With transition-state theory on rev-vdW-DF2//r2SCAN+rVV10, we obtain for bis(ethylbenzene)molybdenum adsorbed on a full inhibitor layer of bis(dimethylamino)dimethylsilane (bound by SiMe2(NMe2)2 → SiC4H12N* + C2H6N*; 1.3 per nm²) on pristine W(110) (1.48 nm² periodic slab model) (remark: not checked against measurements; a structure isn't fully relaxed; with estimated vibrations) an Arrhenius activation energy for molecular desorption (250 °C) of 0.57 eV, a log10 k$_{des}$ (k$_{des}$ in s⁻¹) for desorption of the intact molecule at 150 °C of 11.6 and a log10 k$_{des}$ (k$_{des}$ in s⁻¹) for desorption of the intact molecule at 250 °C of 13.0. Calculations on MoO2Cl2 adsorbed on a full inhibitor layer of HCOOH (bound by HCOOH + OH* → CHO2* + H2O; 4.5 per nm²), less one molecule per cell, on amorphous Al2O3 with 7.2 OH per nm² (1.11 nm² cell) with transition-state theory on rev-vdW-DF2//r2SCAN+rVV10 (remark: not checked against measurements; one patch of a glass that a learned potential made; the slab has a lower form; with estimated vibrations) yield an Arrhenius activation energy for molecular desorption (400 °C) of 0.59 eV, a log10 k$_{des}$ (k$_{des}$ in s⁻¹) for desorption of the intact molecule at 250 °C of 11.6 and a log10 k$_{des}$ (k$_{des}$ in s⁻¹) for desorption of the intact molecule at 400 °C of 12.9. With transition-state theory on rev-vdW-DF2//r2SCAN+rVV10, we obtain for tricarbonyl(trimethylenemethane)ruthenium adsorbed on a full inhibitor layer of thiophene (bound by thiophene → C4H3S* + ½ H2; 3.9 per nm²), less one molecule per cell, on clean TiN(100) (1.78 nm² periodic slab model) (remark: not checked against measurements; with estimated vibrations) an Arrhenius activation energy for molecular desorption (250 °C) of 0.93 eV, a log10 k$_{des}$ (k$_{des}$ in s⁻¹) for desorption of the intact molecule at 150 °C of 6.3, a log10 k$_{des}$ (k$_{des}$ in s⁻¹) for desorption of the intact molecule at 250 °C of 8.5 and a log10 k$_{des}$ (k$_{des}$ in s⁻¹) for desorption of the intact molecule at 350 °C of 9.9. With transition-state theory on r2SCAN+rVV10, we obtain for MoO2Cl2 adsorbed on a full inhibitor layer of butylphosphonic acid (bound by BuPO3H2 + OH* → PC4H10O3* + H2O; 3.4 per nm²), less one molecule per cell, on a-SiO$_{2}$ with a surface OH coverage of 4.1 per nm² (1.45 nm² periodic slab model) (remark: not checked against measurements; one patch of a glass that a learned potential made; the slab has a lower form; with estimated vibrations) an Arrhenius activation energy for molecular desorption (400 °C) of 1.09 eV, a log10(ν$_{des}$ / s⁻¹) for desorption of the intact molecule at 400 °C of 17.3, a log10 k$_{des}$ (k$_{des}$ in s⁻¹) for desorption of the intact molecule at 250 °C of 6.7, a log10 k$_{des}$ (k$_{des}$ in s⁻¹) for desorption of the intact molecule at 400 °C of 9.1 and a log10 k$_{des}$ (k$_{des}$ in s⁻¹) for desorption of the intact molecule at 550 °C of 10.6. With transition-state theory on HSE06-D3(BJ)//r2SCAN+rVV10, we obtain for dicarbonyl(methylcyclopentadienyl)(nitrosyl)molybdenum adsorbed on a full inhibitor layer of acetic acid (bound by AcOH + NH2* → C2H3O2* + NH3; 4.3 per nm²), less one molecule per cell, on amorphous Si3N4 with 4.3 NH2 and 4.3 NH per nm² (1.16 nm² cell) (remark: not checked against measurements; one patch of a glass that a learned potential made; the slab has a lower form; with estimated vibrations) an Arrhenius activation energy for molecular desorption (250 °C) of 0.78 eV, a log10 k$_{des}$ (k$_{des}$ in s⁻¹) for desorption of the intact molecule at 150 °C of 8.6, a log10 k$_{des}$ (k$_{des}$ in s⁻¹) for desorption of the intact molecule at 250 °C of 10.4 and a log10 k$_{des}$ (k$_{des}$ in s⁻¹) for desorption of the intact molecule at 350 °C of 11.6. Calculations on HfCl4 adsorbed on a full inhibitor layer of aniline (bound by aniline → C6H6N* + ½ H2; 1.9 per nm²) on pristine Ru(0001) (1.57 nm² periodic slab model) with transition-state theory on r2SCAN+rVV10 (remark: not checked against measurements; with estimated vibrations) yield an Arrhenius activation energy for molecular desorption (250 °C) of 3.27 eV, a log10(ν$_{des}$ / s⁻¹) for desorption of the intact molecule at 250 °C of 17.6, a log10 k$_{des}$ (k$_{des}$ in s⁻¹) for desorption of the intact molecule at 150 °C of -21.3, a log10 k$_{des}$ (k$_{des}$ in s⁻¹) for desorption of the intact molecule at 250 °C of -13.9 and a log10 k$_{des}$ (k$_{des}$ in s⁻¹) for desorption of the intact molecule at 350 °C of -8.8. With transition-state theory on r2SCAN+rVV10, we obtain for MoCl5 adsorbed on a full inhibitor layer of aniline (bound by aniline + OH* → C6H6N* + H2O; 2.7 per nm²) on amorphous TiO2 with 4.1 OH per nm² (1.46 nm² cell) (remark: not checked against measurements; its electronic state is in doubt; one patch of a glass that a learned potential made; with estimated vibrations) an Arrhenius activation energy for molecular desorption (400 °C) of 1.52 eV, a log10(ν$_{des}$ / s⁻¹) for desorption of the intact molecule at 400 °C of 18.6, a log10 k$_{des}$ (k$_{des}$ in s⁻¹) for desorption of the intact molecule at 250 °C of 3.9, a log10 k$_{des}$ (k$_{des}$ in s⁻¹) for desorption of the intact molecule at 400 °C of 7.2 and a log10 k$_{des}$ (k$_{des}$ in s⁻¹) for desorption of the intact molecule at 550 °C of 9.3. Calculations on MoCl5 adsorbed on a full inhibitor layer of acetylacetone (enol) (bound by Hacac → C5H7O2* + ½ H2; 2.7 per nm²) on pristine Co(0001) (1.47 nm² periodic slab model) with transition-state theory on r2SCAN+rVV10 (remark: not checked against measurements; each molecule is taken to wait as the bound ion; the adsorbed precursor is ionized, so this holds only at about one per cell; the inhibitors move aside, over an unknown barrier; with estimated vibrations) yield an Arrhenius activation energy for molecular desorption (400 °C) of 1.94 eV, a log10(ν$_{des}$ / s⁻¹) for desorption of the intact molecule at 400 °C of 16.8, a log10 k$_{des}$ (k$_{des}$ in s⁻¹) for desorption of the intact molecule at 250 °C of -1.9, a log10 k$_{des}$ (k$_{des}$ in s⁻¹) for desorption of the intact molecule at 400 °C of 2.3 and a log10 k$_{des}$ (k$_{des}$ in s⁻¹) for desorption of the intact molecule at 550 °C of 4.9.